Simulation summary

Formula  Space group  Method  Volume [Å³ per atom]
orthorhombic As2 Ba4 O1  Aem2, No. 39  r2SCANh  33
monoclinic Cl2 N2 O4  P21/c, No. 14  r2SCAN+D4  18
orthorhombic Ni1 O8 Sr4 Ta1  Cmcm, No. 63  r2SCAN+U  14
trigonal Li2 N2 U1  P-3m1, No. 164  r2SCAN  12